formula	system	method	remark	H − H(separated reactants) at 298 K [kJ mol⁻¹]
reactant complex of the gas-phase reaction Al(CH3CH(CH3)O)(CH3)2 + Si(OH)(OSiH3)3 → Al(OSi(OSiH3)3)(CH3)2 + CH3CH(CH3)OH	singlet; second reactant: a molecular model of a lone silanol; surface modeled: silica	PW6B95-D3(BJ)//ωB97X-D3(BJ)	not checked against measurements	-100.0
intermediate of the gas-phase reaction SiCl3(CH2CH2CH3) + Si(NH2)4 → SiCl2(NH2)(CH2CH2CH3) + SiCl(NH2)3	singlet, whose only reacting bonds are the old Si-N and the new Si-N, off the path; second reactant: a molecular model of an amino group; surface modeled: silicon nitride	PBE0-D3(BJ)//ωB97X-D3(BJ)	not checked against measurements	-8.0
the reactant complex of the gas-phase oxidative addition PtCl2(CO)2 + N2H4 → Pt(NH2)2Cl2(CO)2	singlet	r²SCAN-D4//ωB97X-D3(BJ)	not checked against measurements	-29.4
encounter complex of Ru(CO)<sub>3</sub> and H<sub>2</sub>O en route to the oxidative-addition product RuH(OH)(CO)<sub>3</sub> in the gas phase	spin multiplicity 1	PBE0-D3(BJ)//ωB97X-D3(BJ)	not checked against measurements	-92.4
reactant complex of the gas-phase protolysis MoO2Br2 + CH3CH(CH3)OH → MoO2(CH3CH(CH3)O)Br + HBr	spin multiplicity 1	ωB97M-V//ωB97X-D3(BJ)	not checked against measurements	-53.4
reactant complex of the gas-phase reaction Hf(CH3O)3Cp + Si(O)(OSiH3)2 → Hf(OSi(OSiH3)2(cyclo[CHCHCHCHCH]))(CH3O)3	singlet; second reactant: a molecular model of a silanone, which is an Si=O; surface modeled: silica	r²SCAN-D4//ωB97X-D3(BJ)	not checked against measurements	-61.3
product complex for the gas-phase ligand-exchange reaction MoOCl<sub>4</sub> + Zn(C<sub>2</sub>H<sub>5</sub>)<sub>2</sub> → MoO(C<sub>2</sub>H<sub>5</sub>)Cl<sub>3</sub> + Zn(C<sub>2</sub>H<sub>5</sub>)Cl	spin multiplicity 1	PBE0-D3(BJ)//ωB97X-D3(BJ) (ωB97X-V for some structures)	not checked against measurements	-153.7
the reactant complex of the gas-phase oxygen transfer Ni(CO)3 + N2O → NiO(CO)3 + N2	singlet	ωB97M-V//ωB97X-D3(BJ)	not checked against measurements	-12.5
the reactant complex of the gas-phase ligand exchange Nb(CH3)3Cl2 + AlCl3 → Nb(CH3)2Cl3 + Al(CH3)Cl2	singlet	PBE0-D3(BJ)//ωB97X-D3(BJ)	not checked against measurements	-71.0
the reactant complex of the gas-phase oxidative addition Ru(tmm)(CO)2 + HI → RuH(tmm)I(CO)2	singlet; tmm: trimethylenemethane	ωB97M-V//ωB97X-D3(BJ)	not checked against measurements	-78.6
reactant complex (RC) for the ligand-exchange reaction NbF<sub>5</sub> + Al(CH<sub>3</sub>)<sub>2</sub>Cl → NbClF<sub>4</sub> + Al(CH<sub>3</sub>)<sub>2</sub>F in the gas phase	spin multiplicity 1	PW6B95-D3(BJ)//ωB97X-D3(BJ)	not checked against measurements	-90.6
product complex of the gas-phase ligand exchange Cu(iPr-amd) + Zn(C2H5)2 → Cu(C2H5) + Zn(iPr-amd)(C2H5)	singlet; iPr-amd: N,N'-diisopropylacetamidinate	PW6B95-D3(BJ)//ωB97X-D3(BJ)	not checked against measurements	-183.0
intermediate of the gas-phase ligand exchange Sc(N(CH3)2)3 + AlH3 → ScH(N(CH3)2)2 + AlH2(N(CH3)2)	singlet, both breaking and forming bonds present	r²SCAN-D4//ωB97X-D3(BJ)	not checked against measurements	-219.7
product complex for the gas-phase ligand-exchange reaction CuCl + AlI<sub>3</sub> → CuI + AlClI<sub>2</sub>	spin multiplicity 1	PW6B95-D3(BJ)//ωB97X-D3(BJ)	not checked against measurements	-230.4
entrance-channel complex of the gas-phase MoO<sub>2</sub>Br<sub>2</sub> + Si(OH)(CH<sub>3</sub>)(OSiH<sub>3</sub>)<sub>2</sub> → MoO(OSi(CH<sub>3</sub>)(OSiH<sub>3</sub>)<sub>2</sub>)(OH)Br<sub>2</sub> reaction	singlet; second reactant: a molecular model of a silanol beside a methyl; surface modeled: a low-k organosilicate	r²SCAN-D4//ωB97X-D3(BJ)	not checked against measurements	-38.7
entrance complex for the TiF<sub>3</sub> + HF abstraction channel of the gas-phase H + TiF<sub>4</sub> reaction	doublet state	r²SCAN-D4//ωB97X-D3(BJ)	not checked against measurements	-1.4
reactant-side complex along the gas-phase reaction path from MoOF<sub>4</sub> + Si(OH)(OSiH<sub>3</sub>)<sub>3</sub> to MoO(OSi(OSiH<sub>3</sub>)<sub>3</sub>)F<sub>3</sub> + HF	singlet; second reactant: a molecular model of a lone silanol; surface modeled: silica	ωB97M-V//ωB97X-D3(BJ)	not checked against measurements	-76.4
intermediate of the gas-phase protolysis Ru(EtCp)(dmpd) + HCl → Ru(EtCp)Cl + Hdmpd	singlet, whose only reacting bonds are the old Ru-C and the new H-C; Hdmpd: 2,4-dimethyl-1,3-pentadiene, dmpd: 2,4-dimethylpentadienyl	r²SCAN-D4//ωB97X-D3(BJ)	not checked against measurements	17.8
the reactant complex of the gas-phase protolysis HfI4 + CH3OH → Hf(CH3O)I3 + HI	singlet	PW6B95-D3(BJ)//ωB97X-D3(BJ)	not checked against measurements	-72.0
reactant complex of the gas-phase abstraction Cu(iPr-amd) + H → Cu(CH3CH(CH2)NC(CH3)NCH(CH3)CH3) + H2	doublet; iPr-amd: N,N'-diisopropylacetamidinate	PBE0-D3(BJ)//ωB97X-D3(BJ)	not checked against measurements	-191.8
intermediate species in the gas-phase formation of Al(SiH<sub>2</sub>Cl)(CH<sub>3</sub>)<sub>2</sub> from Al(CH<sub>3</sub>)<sub>2</sub>Cl and SiH<sub>2</sub> via insertion	singlet, both breaking and forming bonds present	PW6B95-D3(BJ)//ωB97X-D3(BJ)	not checked against measurements	-153.7
reactant complex of the gas-phase abstraction Ru(PhEt)(chd) + CH3 → Ru(cyclo[C(CHCH3)CHCHCHCHCH])(chd) + CH4	doublet; PhEt: ethylbenzene, chd: 1,3-cyclohexadiene	PW6B95-D3(BJ)//ωB97X-D3(BJ)	not checked against measurements	-5.3
encounter complex of RhCl(CO)<sub>2</sub> and SiH<sub>2</sub>Cl<sub>2</sub> en route to the oxidative-addition product Rh(SiH<sub>2</sub>Cl)Cl<sub>2</sub>(CO)<sub>2</sub> in the gas phase	spin multiplicity 1	ωB97M-V//ωB97X-D3(BJ)	not checked against measurements	-81.4
intermediate of the gas-phase silylation Rh(hfac)(CO)2 + Si2H6 → Rh(SiH3)(CO)2 + SiH3OC(CF3)(CHC(CF3)(O))	singlet, whose only reacting bonds are the old Rh-O and the new Rh-Si; hfac: hexafluoroacetylacetonate	PBE0-D3(BJ)//ωB97X-D3(BJ)	not checked against measurements	-33.1
reactant complex of the gas-phase ligand exchange Mo(CH2CHCH2)Cp(CO)2 + AlH3 → MoH(CH2CHCH2)(CO)2 + AlH2Cp	spin multiplicity 1	r²SCAN-D4//ωB97X-D3(BJ)	not checked against measurements	-67.3
reactant complex (RC) for the ligand-exchange reaction RuF5 + BH3 → RuHF4 + BH2F in the gas phase	spin multiplicity 4	PW6B95-D3(BJ)//ωB97X-D3(BJ)	not checked against measurements	-75.9
the reactant complex of the gas-phase ligand exchange WO2Cl2 + BH3 → WH(O)2Cl + BH2Cl	singlet	PBE0-D3(BJ)//ωB97X-D3(BJ)	not checked against measurements	-106.9
reaction intermediate of RhCl(PF3)2(g) + SiH2Cl2(g) → Rh(SiHCl2)(PF3)2(g) + HCl(g)	S = 0, its only reacting bonds being the original Rh–Cl and the newly formed Rh–Si	PBE0-D3(BJ)//ωB97X-D3(BJ)	not checked against measurements	-102.6
entrance-channel complex of the gas-phase ZnCl<sub>2</sub> + HCOOH → Zn(HCOO)Cl + HCl protolysis	spin multiplicity 1	ωB97M-V//ωB97X-D3(BJ)	not checked against measurements	-78.2
the reactant complex of the gas-phase abstraction Ni(tmeda)Cl2 + CH3 → Ni(CH3N(CH3)CH2CHN(CH3)CH3)Cl2 + CH4	doublet; tmeda: tetramethylethylenediamine	PBE0-D3(BJ)//ωB97X-D3(BJ)	not checked against measurements; spin-contaminated	15.2
the product complex of the gas-phase protolysis Rh(acac)3 + HCl → Rh(acac)2Cl + Hacac	singlet; Hacac: acetylacetone (enol), acac: acetylacetonate	PBE0-D3(BJ)//ωB97X-D3(BJ)	not checked against measurements	-33.1
product complex for the gas-phase abstraction reaction NbI<sub>5</sub> + CH<sub>3</sub> → NbI<sub>4</sub> + CH<sub>3</sub>I	doublet state	ωB97M-V//ωB97X-D3(BJ)	not checked against measurements	-164.1